First-principles data

Task: estimate the r²SCAN result for strontium incorporated on the potassium sublattice (6-fold site) in K3ReH6 [#225] (1 in 12).
Answer: length of lattice vector a 8.464 Å, average distance from the dopant site to its 6 nearest neighbors 2.442 Å and per-atom volume change ΔV/V0 -2.357 %